Q: What does r²SCAN give for CaSbO3 (C2/m)?
A: The bulk modulus is 146 GPa.

Q: What does M06-HF give for Al3ScN4 (P-43m)?
A: The onset of strong absorption (10 per μm) is 10.53 eV, the reflectance at 589 nm is 8.457 %, the refractive index at 589 nm is 1.820, the extinction coefficient at 589 nm is 0.000, the refractive index at 193 nm is 1.958 and the extinction coefficient at 193 nm is 0.000.

Q: What does PBEsol give for Hf2PdAs4 (P-4m2)?
A: The volume is 18.2 Å³/atom.

Q: What does MACE-MPA-0 (machine-learned potential) give for CdAgY2 (P4/mmm) ((001) plane strained biaxially by +1.2%)?
A: The energy relative to the unstrained cell is 1.617 meV/atom and the mean in-plane stress, positive in tension is 0.861 GPa.

Q: What does HSE06 give for Fe2La3Ge2 (Immm)?
A: The lowest optical phonon at the zone centre (negative if imaginary) is 68.28 cm⁻¹.

Q: What does optPBE-vdW give for TiVRh (P2/c)?
A: The density of states within about 0.4 eV of the Fermi level is 1.068 states/eV per atom.

Q: What does HISS give for FeIrScB2 (I-4m2)?
A: The density of states within about 0.2 eV of the Fermi level is 0.232 states/eV per atom, the spin polarisation near the Fermi level is 20.39 % and the largest spin moment on one atom is 2.798 μB.

Q: What does TM give for TaZr3Si4C8 (P1)?
A: The computed band gap is 0.00 eV.

Task: estimate the HSE06 result for AlGa3Ta4 (Pmm2).
Answer: volume 16.3 Å³/atom

Task: estimate the LDA result for V2ZnSe4 (C2/m) (under biaxial strain of +1.5% in the (001) plane, other dimensions fixed).
Answer: computed band gap 0.00 eV

Q: What does rMS-RPBEl give for Y2Sb (P4/nmm)?
A: The formation energy is -0.88 eV/atom.

Task: estimate the PET-OMat-S (machine-learned potential) result for In4SrAs2 (C2/m).
Answer: formation energy -0.27 eV/atom